DFT results

LDA run on hafnium platinum silicide (Hf2PtSi2) (P4/mbm, tetragonal) finished: D(E) averaged from about 0.2 eV below to about 0.2 eV above EF = 0.413 states/eV per atom